{"compound": "Rh3HfTi2", "space_group": "No. 123", "system": "at the lattice parameters of Ti2NbRh3", "method": "r²SCAN", "density of states within about 0.2 eV of the Fermi level [states/eV per atom]": 0.874, "Drude plasma energy (mean over directions) [eV]": 4.093, "Drude plasma energy (in the basal plane) [eV]": 4.516, "Drude plasma energy (along c) [eV]": 3.079, "resistivity times mean free path, ρλ (mean over directions) [10⁻¹⁶ Ω m²]": 11.22, "resistivity times mean free path, ρλ (in the basal plane) [10⁻¹⁶ Ω m²]": 9.475}
{"compound": "YOs2P2", "space_group": "I4/mmm", "method": "SG4", "density of states within about 0.2 eV of the Fermi level [states/eV per atom]": 0.336}
{"compound": "TiPt2Se4Te2", "space_group": "P-3m1", "system": "+1% uniaxial strain along [11-20]", "method": "r2SCAN+D3(BJ)", "density of states within about 0.2 eV of the Fermi level [states/eV per atom]": 0.300, "spin polarisation near the Fermi level [%]": 64.61, "largest spin moment on one atom [μB]": 0.282, "energy relative to the unstrained cell [meV/atom]": 0.779, "uniaxial stress, positive in tension [GPa]": 1.050}
{"compound": "Al2VZr", "space_group": "No. 139", "system": "at the lattice parameters of TiVAl2", "method": "r²SCAN", "density of states within about 0.2 eV of the Fermi level [states/eV per atom]": 0.518, "mean Fermi velocity [10⁵ m/s]": 4.520, "Drude plasma energy (mean over directions) [eV]": 4.822, "Drude plasma energy (in the basal plane) [eV]": 4.767, "Drude plasma energy (along c) [eV]": 4.931, "resistivity times mean free path, ρλ (mean over directions) [10⁻¹⁶ Ω m²]": 11.60}
{"compound": "C16 NiZr2", "space_group": "No. 140", "method": "PBEsol", "density of states within about 0.2 eV of the Fermi level [states/eV per atom]": 1.028}
{"compound": "AuPtY2", "space_group": "No. 38", "method": "LDA (VWN)", "density of states within about 0.2 eV of the Fermi level [states/eV per atom]": 0.639, "mean Fermi velocity [10⁵ m/s]": 4.393}
{"compound": "In2ZnCd3", "space_group": "No. 123", "method": "r2SCAN+SOC", "density of states within about 0.2 eV of the Fermi level [states/eV per atom]": 0.350}
{"compound": "Sc6Al2O", "space_group": "Fm-3m", "method": "vdW-DF-cx", "density of states within about 0.2 eV of the Fermi level [states/eV per atom]": 1.003}